Calculated properties

Within ωB97X-D3(BJ), the transition state of the gas-phase ligand exchange WH2Cp2 + SiH2I2 → WHCp2I + SiH3I (singlet path) is found to have a d(W–H) of the breaking bond of 2.20 Å, a W–H Mayer BO (bond being broken) of 0.23, a d(Si–I) of the breaking bond of 2.95 Å, a Si–I Mayer BO (bond being broken) of 0.43, a r_W–I (forming bond) of 3.47 Å and a Mayer bond index for the forming W-I bond of 0.43.
outward diffusion of H at the Mo/Si-terminated tetragonal MoSi₂(110) surface (1.9 H atoms/nm², from its most stable site up to 2.15 Å deep to that on the surface) was studied in RPBE on rescaled rev-vdW-DF2 geometries (remark: not checked against measurements), where its energy barrier for the entire pathway, neglecting zero-point vibrational energy equals 0.18 eV.
Within rev-vdW-DF2, the band of the antisymmetric C-H stretch of CH3 bonded to O (4 modes per cell) at the reacting site after the step O-Hf(OMe)3* + H2S → O-Hf(OMe)2(SH)* + MeOH (earlier: Hf(OMe)4 monomer binds at O-H and loses OMe as MeOH) on α-cristobalite SiO₂(101) surface with 4.9 single silanol groups per nm² (1.6 nm² cell) (remark: not checked against measurements; the product may have lower forms) is found to have an absolute IR intensity A per cell (E-field perpendicular to the surface) of 27 km/mol.
a wurtzite Al₀.₆₇Sc₀.₃₃N(0001) film sandwiched between two Pt(111) electrodes under short-circuit boundary conditions (8 cation planes thick, ordered alloy with zigzag chains of the rarer cation, fcc Pt strained to fit the film, single domain, with 1/3 F added for each outermost cation at its top interface, polarized away from the top interface) was studied in r²SCAN+rVV10 (remark: not checked against measurements; an interface reacted), where its out-of-plane electric field E_film (negative if opposed to the polarization P) equals 0.8 MV/cm.
Within GGA-PBEsol, an α-In₂Se₃-type monolayer of AlGaTe₃ (Te-Al-Te-Ga-Te from the bottom) (the polar form is the one with its fourfold metal below, in a form with sixfold metals and the middle anion off-centre, on its own relaxed lattice) (remark: not checked against measurements; rough, as the gap is nearly or fully closed; the gap closes away from the polar form, so it's sensitive to the k-mesh; the polar form is unstable) is found to have a relative energy (polar phase set to zero) of -148.36 meV per 5-atom cell.
initially bare InP(110), after adsorbing 16.3 Br per nm² (1.47 nm² cell) was studied in r²SCAN+rVV10 (remark: a lower structure may exist; a rebuilt layer, which a real surface needn't reach; from a provisional projection), where its ICOHP before modification, averaged over the intact back bonds between P and lifted surface In bound to 3 added Br equals -4.64 eV and its mean post-modification ICOHP of the unbroken back bonds to phosphorus for a lifted surface indium atom bonded to 3 of the added bromine atoms equals -3.29 eV.
the protonolysis reaction MoBr₄ + CH₃CH(CH₃)OH → Mo(CH₃CH(CH₃)O)Br₃ + HBr in the gas phase was studied in ωB97X-D3(BJ), where its ΔS_r(T = 298 K, P = 1 bar) equals -12.5 J/(mol K) and its zero-point energy difference (products minus reactants) equals -11.4 kJ/mol.
The pair of off-center substitutional N atoms on Ni sites in NiSi in Pnma (MnP type structure, 96-site supercell, 5.44 Å apart, on lattice sites 4.08 Å apart, sharing no host neighbours, each N beside 3 Si and 1 Ni) was studied in r²SCAN, where its relaxation volume change ΔV_rel on pairing equals -0.7 Å3, its maximum host-atom displacement equals 0.55 Å, its q_Bader(N) equals -2.18 e, its shortest N-Si interatomic distance, lower of 2 distinct values equals 1.80 Å, its d_min(N–Si), higher of 2 distinct values equals 1.81 Å and its shortest of the 2 different N off-centering distances d_off equals 1.00 Å.
Within TASK, C at an interstitial site near the interface between (11̄00)-oriented 4H-SiC and its SiO₂ overlayer (5.1 Å into the amorphous SiO2 from interface 2, bonded to 1 O + 1 Si at charge +2, bonded to 1 O + 2 Si at charge -2) (remark: one site in one model; one charge is only metastable; includes a wider rearrangement of the stack; its depth differs with its charge; the same calculation in HSE06 missed its lab check) is found to have an ε(0/-1) − E_VBM, 4H-SiC of 3.52 eV and an ε(-1/-2) − E_VBM, 4H-SiC of 4.17 eV.
gaseous InCl(OEt) (name: chloro(ethoxo)indium) was studied in binary-encounter-Bethe (BEB) theory on G0W0 levels//ωB97X-D3(BJ) (remark: this method missed its lab check), where its maximum total electron ionization cross section σ_max equals 15.5 Å².
An In atom (with a share of the trapped electrons; neighbours O at 2.14, 2.20, 2.20 and 2.25 Å; nearest metal In at 3.13 Å; 1.84 Å from the defect) at an O vacancy (charge 0; the missing O was bonded to 4 In; nearest metals In at 1.8 Å, In at 1.9 Å, In at 2.4 Å, In at 2.5 Å and Ga at 3.5 Å) in non-crystalline In-Ga oxide of metal composition In:Ga = 2:1 was studied in r²SCAN (remark: a learned potential made the glass), where its defect-induced increase in the s-electron population of the atom's sphere equals 0.10.
Within r²SCAN, an In atom (bonded to 6 O; 3.84 Å from the defect) at an O vacancy holding one H (charge +1; as H on metal; the missing O was bonded to 3 In and 1 Ga; nearest metals Ga at 1.9 Å, In at 2.3 Å, In at 2.6 Å, In at 2.7 Å and Ga at 3.6 Å) in non-crystalline In-Ga oxide of metal composition In:Ga = 1:1 (remark: such values missed their lab check, which had only other elements; a learned potential made the glass) is found to have a ¹¹⁵In NQCC (C_Q) of 220 MHz and an asymmetry parameter η of the electric field gradient tensor of 0.46.
the HfSe₂/MgBr₂ heterostructure (HfSe₂ bottom, MgBr₂ top), layers parallel, midway between AbC AbC and AbC BcA stacking (sites lettered from the bottom, anions in capitals, strained to a common lattice) was studied in DFT-LDA (remark: not checked against measurements), where its energy difference ΔE from the AbC AbC configuration equals 18.18 meV per unit cell, its spacing of the atomic planes bounding the van der Waals gap equals 3.203 Å and its change in electrostatic potential from the bottom vacuum to the top vacuum equals 127.0 mV.
Within DD-r²SCAN, the Te-Sn pair (Te_{Si}–Sn_{Si}) in diamond cubic Si in Fd3̄m (in its lowest form at each charge) is found to have a lowest principal value of the elastic dipole tensor for q = +2, E_F = E_VBM (positive = expansive) of 14.3 eV, an intermediate principal value of the force dipole tensor (elastic dipole, positive for dilation of the crystal) in the +2 charge state, E_F at the valence band top of 15.8 eV and a largest elastic dipole eigenvalue at charge +2, Fermi energy at the valence-band maximum (positive if the lattice expands) of 15.8 eV.
The recoil ejection of Hf from the surface of amorphous HfO₂ (6.7 OH per nm²) after substitution of Cl for OH at 3.3 per nm² (kick along the outward normal to the Hf atom, which has 5 Hf-O and 2 Hf-Cl bonds to the surface and lies 3.39 Å below the highest atom, 1.19 nm² cell at 0 K) was studied in HSE06 on r²SCAN geometries (remark: not checked against measurements; a learned potential made the glass), where its single-point removal energy of neutral Hf with no geometry optimization equals 24.44 eV.
Within r²SCAN on HSE06 geometries, the Y-F pair (Y_{Zr}–F_{O}) in HfZrO₄ in Pc (polar orthorhombic phase, Hf and Zr in alternate (001) planes, charge -1, spin 1/2, on the O site with 1 Hf and 2 Zr at a mean 2.11 Å, about C1 symmetry, nucleus: Hf with 7 O at 2.05 to 2.25 Å, 3.24 Å from the atom with the most spin) (remark: this charge is never the stable one) is found to have a N↑ − N↓ in the atom's Voronoi cell of 0.071 electrons.